AuO [C2/m, #12] was studied in r2SCAN+rVV10, where its average volume per atom equals 14.9 Å³/atom.

Within DD-RSH-CAM with spin-orbit coupling, stannite-type Cu2ZnSiTe4 is found to have a calculated band gap of 0.96 eV. Measurements on it find a band gap of 1.47 eV (tetragonal).

Within r2SCAN meta-GGA, Tl2GeF6 [P-3m1] is found to have an average volume per atom of 15.9 Å³/atom.

Within r2SCAN meta-GGA, NiRhGe2 [Pmc21, #26] is found to have a bulk modulus K of 162 GPa.

Within r2SCAN meta-GGA, Sc3ZnGa2 [P-3m1, #164] is found to have a net magnetization of 0.00 Bohr magnetons per atom.

Ti5Ge2Si2 [Pnma, #62] (non-spin-polarized) was studied in r2SCAN meta-GGA, where its enthalpy of formation equals -0.79 eV atom⁻¹.

Within r2SCAN+rVV10, Sc2RuAg [Fm-3m, #225] is found to have a ρ of 7.04 g/cm³, an energy relative to competing phases of 77 meV per atom, a cohesive energy per atom of 5.01 eV atom⁻¹ and a density of states at the Fermi energy of 0.56 per eV per atom.

Gd3InTa12O36 [Cm, #8] was studied in r2SCAN meta-GGA, where its enthalpy of formation equals -3.17 eV atom⁻¹.